DFT results

compound, space group, case, functional, remark, result
LuB₁₂(001) surface, #225, 3.7-Å-thick slab, r2SCAN+rVV10, -, average DOS within approximately ±0.2 eV of the Fermi level 0.298 states/eV per atom
Al7InB2N4As6, Pm, -, SevenNet-0 (machine-learned potential), doubtful: it relaxed to a cell whose proportions differ from the given one's by over 8%, formation enthalpy -0.38 eV per atom
Zn₃Se₂Te, #156, "neutral Te antisite on the Se site (site 1 of 2), 24-atom cell, μ_i = μ_i(pure element)", TM, doubtful: it includes the strain energy of another functional's geometry, formation energy E_f 0.47 eV
Au₇Bi, #225, -, MS-B86bl, -, average DOS within approximately ±0.4 eV of the Fermi level 0.339 states/eV per atom
RbGaH₂, #62, -, GW (G0W0@PBEsol), -, computed widest band gap in the vicinity of the Fermi level 2.463 eV; computed gap between the highest occupied and lowest unoccupied levels 2.463 eV
Pb₂GeTe₃, #12, -, r2SCAN, -, average volume per atom 32.2 Å3/atom
Y₂PdAu₃Ga₄, #21, "Ga-site Pb (site 2 of 3), sublattice concentration 1/12", r2SCAN, -, substitution energy E_sub 1.12 eV
Ga₆PSb₄As, #5, -, HSE06, -, computed band gap 0.76 eV
Co₂AgAl₃, #123, -, MACE-MPA-0 (machine-learned potential), -, C44 68.44 GPa; Poisson's ratio (Hill) 0.321; aggregate compressional wave velocity V_P 5.981 km s⁻¹; polycrystalline shear wave velocity 3.073 km s⁻¹; Debye temperature derived from elastic moduli 435.4 K
In2PAs, Pmn21, "(100) surface, 4.2 Å film", LDA, -, E_vac − E_CBM 3.74 eV
WMo₁₄Al, #123, "neutral Mo monovacancy (site 3 of 5), 32-atom cell, μ_i = μ_i(pure element)", HSE06, doubtful: it includes the strain energy of another functional's geometry, formation energy E_f 4.35 eV
CoGa₅, #140, "neutral B interstitial, 24-atom supercell, Co-rich conditions", HSE06, doubtful: it includes the strain energy of another functional's geometry, formation energy E_f 1.52 eV